Calculated properties

FeN2 (Pnnm), Zn substituting for Fe, 1 in 8
functional: vdW-DF2
density of electronic states g(E) within roughly 0.4 eV on either side of the Fermi level: 0.945 states/eV per atom

L21 Ag2InSc
functional: r2SCAN+SOC
density of electronic states g(E) within roughly 0.4 eV on either side of the Fermi level: 0.368 states/eV per atom